Computed values

At the r2SCAN meta-GGA level, D03 Fe₃Co (absolute temperature 300 K) shows a cubic forces at classical thermal displacements percent of harmonic of 11, a four phonon percent of heat carrying phonons scattering of 17 and a tunnelling percent of conductivity of 1.